{"formula": "H-terminated Si0.5Ge0.5(100)-(2×1) (one H per dimer atom)", "case": "Al atom (in C5H13AlO; bonded to O and 2 C, and to Ge of the surface) of reacted AlMe2(OiPr) (inserted into a surface Ge-Si bond), θ = 0.82 nm⁻²", "xc": "r2SCAN+rVV10", "remark": "one random arrangement of the alloy; other products may be lower", "bond length Al-O [Å]": 1.92, "bond length Al-C [Å]": 1.97, "bond length Al-Ge (to the surface) [Å]": 2.52, "height above the adsorbate-free surface's top heavy atom [Å]": 2.2}
{"formula": "gaseous trimethoxoaluminium (Al(OMe)3)", "case": "Al atom (bonded to 3 O), isolated, in vacuum", "xc": "r2SCAN+rVV10", "bond length Al-O [Å]": 1.68}
{"formula": "amorphous Si3N4 surface with 4.3 NH2 and 4.3 NH groups per nm²", "case": "Al atom (bonded to O and 2 C, and to N of the surface) of intact adsorbed AlMe2(OiPr), θ = 0.86 nm⁻²", "xc": "r2SCAN+rVV10", "remark": "one small patch, and a learned potential made the glass; the surface is metastable, as it has a lower form", "bond length Al-O [Å]": 1.77, "bond length Al-C [Å]": 1.97, "bond length Al-N (to the surface) [Å]": 2.02, "height above the adsorbate-free surface's top heavy atom [Å]": 0.6}
{"formula": "pristine α-Al2O3(0001)", "case": "surface Al atom (bonded to 3 O, and to P of the adsorbate; 0.3 Å above the adsorbate-free surface's top heavy atom) beside intact adsorbed PH3, θ = 0.73 nm⁻²", "xc": "r2SCAN+rVV10", "bond length Al-O [Å]": 1.71, "bond length Al-P (to the adsorbate) [Å]": 2.47}
{"formula": "α-cristobalite SiO2(101) slab with single (Q3) silanols at a coverage of 4.9 nm⁻²", "case": "Al atom (in C4H9AlO; bonded to O and C, and to 2 O of the surface) of the adsorbed product of the step O-AlMe(OiPr)* + H → O-Al(OiPr)(CH2)* + H2 (earlier: AlMe2(OiPr) monomer binds at O-H and loses Me as CH4), θ = 0.61 nm⁻²", "xc": "r2SCAN+rVV10", "remark": "the product may have lower forms", "bond length Al-O [Å]": 1.73, "bond length Al-C [Å]": 1.93, "shortest bond length Al-O (to the surface) [Å]": 1.72, "longest bond length Al-O (to the surface) [Å]": 1.98, "height above the adsorbate-free surface's top heavy atom [Å]": 0.9}